Computed values

Formula, Space group, System, Method, net spin moment [μB per atom]
MnAsS4, C2/m, "freestanding sheet, 2 monolayers", r²SCAN, 0.38
VCl2I, Cmcm, -, r²SCAN, 0.50